Simulation summary

GFN1-xTB (tight binding) predicts that pyrite-type N2Si (+2.4% uniaxial strain along [001]) has an atomic volume of 7.8 Å3/atom.
optB88-vdW predicts that Co3MnNi3Pt (space group P4mm) has a magnetic moment per atom of 1.28 μB/atom.
GFN1-xTB (tight binding) gives AlIn4N5 (space group Cm) (-1.5% biaxial strain in the (001) plane) a ΔE vs. the undeformed cell of 2.801 meV per atom and an avg. in-plane stress (+ = tension) of -1.861 GPa.
GGA-PBEsol predicts that O6Sc2SnZn (space group R3) has a static k value of 17.6.
GGA-PBEsol gives Cs2AgRhF6 (space group Fm-3m) a polycrystalline shear modulus in the Voigt-Reuss-Hill approximation of 16.17 GPa, an aggregate Young's modulus Y (VRH) of 44.03 GPa, a stiffness matrix element C11 of 77.51 GPa, a stiffness matrix element C12 of 40.82 GPa and a stiffness matrix element C44 of 14.86 GPa.
GGA-PBEsol gives Rh5Sn3 (space group Cmmm) (-2.4% biaxial strain in the (001) plane) an atomic volume of 15.4 Å3/atom.
B3LYP gives Al6AsN2P3 (space group P3m1) (at 4 GPa) a calculated electronic band gap of 0.79 eV.
r²SCAN gives P4Sn3 (space group P-43m) (+1.6% biaxial strain in the (111) plane) (remark: doubtful) an electron effective mass of 0.28 mₑ.
DFT-LDA predicts that CSi7 (space group P-4m2) (+3% uniaxial strain along [110]) has a calculated electronic band gap of 0.00 eV.
HSE12 gives As4CaLaNi4 (space group P4/mmm) a bulk modulus of 113 GPa.
r²SCAN predicts that CsHgLiTe2 (space group I-4m2) has a stiffness matrix element C13 of 12.16 GPa, a stiffness matrix element C33 of 28.54 GPa, a stiffness matrix element C44 of 10.41 GPa, a ν_VRH of 0.258, an aggregate compressional wave velocity VP of 2.458 km/s and a S-wave velocity of the polycrystalline material of 1.404 km/s.
DFT-LDA predicts that CoPd2Sc4Zn (space group R-3m) has a density of states N(E) averaged over approximately EF ± 0.2 eV of 0.669 states/eV per atom.
PET-OMAD-S (machine-learned potential) gives HfNbCSb (space group P-3m1) (remark: without LO-TO splitting) an ω_max(Γ) of 585 cm⁻¹.
EAM (force field) gives Co3Ni6PdPt2 (space group Pmm2) a wavenumber of the lowest-lying optical phonon at the Brillouin zone centre (negative if imaginary) of 72.46 cm⁻¹.
r²SCAN gives low-temperature monoclinic barium bismuthate (space group P2_1/c) (+3% biaxial strain in the (001) plane, other dimensions held) a ΔE vs. the undeformed cell of 23.43 meV per atom and an avg. in-plane stress (+ = tension) of 7.377 GPa.
r2SCAN+rVV10 predicts that CaO6PPd (space group P312) (-2.4% biaxial strain in the (0001) plane) has an atomic volume of 11.1 Å3/atom.